First-principles data

At the r²SCAN level, Nb at the W position in a sheet of WO₂F₂ (25% Nb-doped) shows a total spin magnetic moment of the cell of 1 Bohr magnetons and a largest on-site spin moment of 0.480 Bohr magnetons.
According to SG4, orthorhombic CsMnO₄(0 0 1) (slab thickness = 4.0 Å) has an EA of 4.58 eV.
According to r²SCAN, a neutral Ba vacancy in Ba₂LaNbO₆ (space group #14) (periodic cell with 40 atoms) has a mean outward displacement of first-shell atoms from the defect site of 0.370 Å and a maximum host-atom displacement of 0.538 Å.
At the PBEsol+SOC level, CoSeS(0 0 1) (space group #198) (slab thickness = 5.6 Å) shows a magnetic moment of 0.33 μB per atom.
At the HSE06 level, YScAg₄(1 0 0) (space group #65) (slab thickness = 5.1 Å) (remark: doubtful: it includes the strain energy of another functional's geometry) shows a surface energy per unit area of 1.03 J/m^2.
At the PET-MAD-S 1.6 (machine-learned potential) level, a neutral Pd vacancy (next to 4 Nb and 8 Pd) in Nb₄Pd₅ (space group #139) (in the palladium-rich limit, using a cell of 27 atoms) shows a formation enthalpy of 1.92 eV.
According to HSE06, a neutral S vacancy (site 1 of 2) in HgZn4S2Te3 (space group R3m) (40-atom cell) has a calculated max. energy gap near EF of 0.359 eV, a calculated ε(lowest unoccupied) − ε(highest occupied) of 0.359 eV, a total spin magnetic moment of the cell of 0.000 Bohr magnetons and a largest on-site spin moment of 0.000 Bohr magnetons.
According to optB88-vdW, LiAgC₂(112̄0) (space group #187) (slab thickness = 7.5 Å) has an IP of 6.94 eV.